First-principles data

With PBEsol on r²SCAN+rVV10 geometries, we obtain for a substrate-free HfO2 film 6 cation layers thick, cut parallel to the (001) plane of the tetragonal P42/nmc crystal (indices w.r.t. 3.6×3.6×5.2 Å cell, O swapped for 2 Cl on both sides, 1× per side per 25 Å²) (remark: not checked against measurements) an energy of the uncleaved crystal above the bulk monoclinic phase (space group P21/c) of 134.8 meV per cation. With LDA on r²SCAN+rVV10 geometries, we obtain for a freestanding (001)-oriented ZrO2 thin film 6 cation layers thick, cut from the ferroelectric orthorhombic Pca2_1 phase (bulk P ∥ c, clean slab, +/− faces set by P as cut) (remark: not checked against measurements) an energy of the uncleaved crystal above the bulk monoclinic phase (space group P21/c) of 40.1 meV per cation. Calculations on a freestanding (111)-oriented Hf0.5Zr0.5O2 thin film 3 cation layers thick, cut from the ferroelectric orthorhombic Pca2_1 phase (P along c, Hf and Zr ordered on alternate planes, F substituted for 4 O per 45 Å² on each face, 2 F per O removed) with r²SCAN on r²SCAN+rVV10 geometries (remark: not checked against measurements) yield an energy of the uncleaved crystal above the bulk monoclinic phase (space group P21/c) of 54.6 meV per cation.